Calculated properties

crystal	space group	method	remark	threshold energy for direct absorption of 1 per micrometer [eV]	calculated absorption edge offset above E<sub>g</sub> [eV]	threshold energy for direct absorption of 10 per micrometer [eV]	direct optical absorption coefficient α at λ = 589 nm [per μm]	η<sub>max</sub> of an ideal 0.5 μm thick solar cell (direct transitions only) [%]
tetragonal CoKO<sub>2</sub>	P4/nmm, tetragonal	r²SCAN+U shifted to the HSE06 gap	-	3.32	0.08	3.60	0.00	2.1
SrEuH2I2	P4mm	r²SCAN+rVV10 shifted to the HSE06 gap	-	3.15	0.39	3.37	0.00	3.1
triclinic C<sub>21</sub>H<sub>24</sub>O<sub>8</sub>S<sub>2</sub>	P1, triclinic	r²SCAN+rVV10 shifted to the HSE06 gap	-	4.95	0.16	5.10	0.00	0.0
Sr2Nb2O7	Cmc21	r²SCAN shifted to the HSE06 gap	-	4.79	0.59	5.08	0.00	0.0
tetragonal BeHN	P4/nmm, tetragonal	r²SCAN+rVV10 shifted to the HSE06 gap	-	5.74	1.09	7.14	0.00	0.0
MgNiGe2O6	C2/c	r²SCAN+U shifted to the HSE06 gap	-	4.84	0.55	5.64	0.00	0.0
triclinic C<sub>5</sub>H<sub>10</sub>Cl<sub>3</sub>MoO<sub>2</sub>	P-1, triclinic	r²SCAN+rVV10 shifted to the HSE06 gap	-	3.23	0.43	4.49	0.00	1.1
rhombohedral F<sub>6</sub>MoY	R-3, rhombohedral	r²SCAN+U shifted to the HSE06 gap	-	4.75	0.11	5.95	0.00	0.0
orthorhombic C<sub>5</sub>H<sub>9</sub>N<sub>2</sub>O<sub>8</sub>Tb	C222<sub>1</sub>, orthorhombic	r²SCAN+rVV10 shifted to the HSE06 gap	4f levels left out	6.44	0.07	6.77	0.00	0.0
monoclinic BaF<sub>10</sub>Se<sub>2</sub>	C2/c, monoclinic	r²SCAN+rVV10 shifted to the HSE06 gap	-	6.55	0.12	6.69	0.00	0.0
hexagonal CaO<sub>9</sub>P<sub>3</sub>Tl	P-6c2, hexagonal	r²SCAN shifted to the HSE06 gap	-	5.94	0.27	6.01	0.00	0.0
SrCu2CdF8	I-4	r²SCAN shifted to the HSE06 gap	-	5.08	0.12	5.23	0.00	0.0
Cs2NaRhBr6	P-3m1	r²SCAN+rVV10 shifted to the HSE06 gap	-	3.17	0.22	3.85	0.00	3.0
tetragonal KLiMgS<sub>2</sub>	I-4m2, tetragonal	r²SCAN shifted to the HSE06 gap	-	4.45	0.28	5.29	0.00	0.0
triclinic C<sub>32</sub>H<sub>22</sub>As<sub>2</sub>N<sub>4</sub>O<sub>2</sub>	P-1, triclinic	r²SCAN+rVV10 shifted to the HSE06 gap	-	4.19	0.27	4.56	0.00	0.0
monoclinic BiCl<sub>5</sub>Hg<sub>4</sub>Se<sub>2</sub>	P2<sub>1</sub>/c, monoclinic	r²SCAN+rVV10 shifted to the HSE06 gap	-	3.22	0.15	3.58	0.00	2.6
monoclinic C<sub>9</sub>H<sub>10</sub>AgNO<sub>3</sub>	P2<sub>1</sub>, monoclinic	r²SCAN+rVV10 shifted to the HSE06 gap	-	4.60	0.21	4.77	0.00	0.0
orthorhombic Bi<sub>3</sub>Br<sub>2</sub>NaO<sub>4</sub>	Amm2, orthorhombic	r²SCAN shifted to the HSE06 gap + spin-orbit coupling	-	3.52	0.79	3.77	0.00	0.9
rhombohedral O<sub>12</sub>Ra<sub>3</sub>SrW<sub>2</sub>Zn<sub>2</sub>	R3m, rhombohedral	r²SCAN shifted to the HSE06 gap	-	4.76	0.29	4.91	0.00	0.0
orthorhombic ordered FrBr<sub>0.25</sub>Cl<sub>0.75</sub>	Cmmm, orthorhombic	r²SCAN+rVV10 shifted to the HSE06 gap	-	5.49	0.21	6.28	0.00	0.0
triclinic C<sub>6</sub>H<sub>6</sub>BBrO<sub>2</sub>	P-1, triclinic	r²SCAN+rVV10 shifted to the HSE06 gap	-	4.70	0.16	4.77	0.00	0.0
monoclinic CsO<sub>5</sub>SeV	P2<sub>1</sub>, monoclinic	r²SCAN shifted to the HSE06 gap	-	4.53	0.03	4.58	0.00	0.0
Cs3Rb3MgCl8	R-3m	r²SCAN+rVV10 shifted to the HSE06 gap	-	5.77	0.11	7.20	0.00	0.0
CsK3Cd2H8	P-3m1	r²SCAN shifted to the HSE06 gap	-	3.70	0.03	4.46	0.00	0.5